Computed values

Q: What does HSE06 ΔSCF on r2SCAN geometries give for interstitial H next to interstitial H in 2H-WS2 (P63/mmc) (2H polytype, at the measured lattice, charge 0, atom: W with 6 S at 2.38 to 2.41 Å, 4.7 Å from the defect) (remark: such values missed their lab check, which had only other elements)?
A: The W 4f core-level shift relative to the perfect crystal is -0.03 eV.